{"formula": "second transition state in the aqueous cleavage of the Ge-Ge bond of Ge(SiH3)2(OH)-GeH3 (a cluster model of SiGe) by HF2⁻", "case": "3 further explicit waters, etchant at 1 mol/L, direct path with no adduct; at this point: H transfer", "xc": "ωB97M-V/SMD//B3LYP-D4", "central Ge atomic charge (IAO) [e]": 0.89, "IAO atomic charge on the departing Ge atom [e]": -0.16}
{"formula": "CoSi", "sg": "#198", "case": "bound I–vacancy pair, with the vacancy on the Si site,, I neighboring 7 Co and 6 Si, vacancy creation included, reference states: I2(g) for added I, elemental silicon for removed Si", "xc": "RPBE on rescaled r2SCAN geometries", "remark": "not checked against measurements", "solution energy E_sol excluding zero-point energy [eV]": 6.11, "heat of solution with the ZPE correction calculated in r2SCAN [eV]": 6.15}